[ωB97M-V//ωB97X-D3(BJ)] gaseous TiCl2(OH)2, name: dichlorodihydroxotitanium: change in the cation's energy on relaxing from the neutral's geometry = -0.77 eV, change in the anion's energy on relaxing from the neutral's geometry = -0.77 eV
[ωB97M-V//ωB97X-D3(BJ)] gaseous SnMe2(tBu), name: (tert-butyl)dimethyltin: change in the cation's energy on relaxing from the neutral's geometry = -0.84 eV, change in the anion's energy on relaxing from the neutral's geometry = -0.55 eV
[ωB97M-V//ωB97X-D3(BJ)] gaseous AlH2, name: aluminium dihydride: change in the cation's energy on relaxing from the neutral's geometry = -0.84 eV, change in the anion's energy on relaxing from the neutral's geometry = -0.31 eV
[ωB97M-V//ωB97X-D3(BJ)] gaseous SiF2Br, name: bromodifluorosilyl radical: change in the cation's energy on relaxing from the neutral's geometry = -1.37 eV, change in the anion's energy on relaxing from the neutral's geometry = -0.92 eV
[ωB97M-V//ωB97X-D3(BJ)] gaseous CF3OCHF2, name: difluoromethyl trifluoromethyl ether (remark: the ion is at best metastable): change in the cation's energy on relaxing from the neutral's geometry = -0.96 eV
[ωB97M-V//ωB97X-D3(BJ)] gaseous [InH3]2, name: indium trihydride dimer: change in the cation's energy on relaxing from the neutral's geometry (the cation is in loosely held pieces) = -2.80 eV
[ωB97M-V//ωB97X-D3(BJ)] gaseous Ca(allyl), name: (allyl)calcium: change in the cation's energy on relaxing from the neutral's geometry = -0.08 eV, change in the anion's energy on relaxing from the neutral's geometry = -0.09 eV
[ωB97M-V//ωB97X-D3(BJ)] gaseous TiCl4(OMe2), name: tetrachloro(dimethyl ether)titanium: change in the cation's energy on relaxing from the neutral's geometry = -1.11 eV, change in the anion's energy on relaxing from the neutral's geometry = -0.54 eV